Q: What does r2SCAN+D4 give for the (0001) surface of Au3Al2 in R-3m (10.3 Å film)?
A: The surface energy is 1.13 J/m2.